Calculated properties

* Ge4(CO3)Cl6·H2O (P21/m): r2SCAN+rVV10 net magnetization 0.00 μB per atom
* ZrSiSe (P4/nmm): DFT-r2SCAN net magnetization 0.00 μB per atom
* Ag2BeGeS4 (I-4): DFT-r2SCAN net magnetization 0.00 μB per atom
* meisserite (Na5UO2(HSO4)(SO4)3·H2O): r2SCAN+rVV10 net magnetization 0.00 μB per atom
* HfFe4Al8 (I4/mmm): DFT-r2SCAN net magnetization 0.48 μB per atom
* Sc2PbN (P63/mmc): DFT-r2SCAN net magnetization 0.00 μB per atom
* ZnIn2SnN4 (Pmn21, #31): DFT-r2SCAN net magnetization 0.00 μB per atom
* TlSr23Zr4O32 (Cmmm): r2SCAN0 (remark: the magnetic order is undecided) net magnetization 0.02 μB per atom
* V2WRe (Fm-3m, #225): DFT-r2SCAN net magnetization 0.00 μB per atom
* La2MgO2Se2 (P-4m2, #115): DFT-HSE06 net magnetization 0.00 μB per atom
* LaWN3 (C2/c, #15): DFT-r2SCAN net magnetization 0.00 μB per atom
* ZrMn6GaSn5 (P-6m2): DFT-r2SCAN net magnetization 0.00 μB per atom